At the GGA-PBE level, tetragonal Na2HgSI (P4/mmm) (remark: doubtful: the cell and its end members may not have kept one structure) shows a ΔE_mix vs. Pm-3m Na3SI and Pm-3m Hg3SI of -69.33 meV/atom.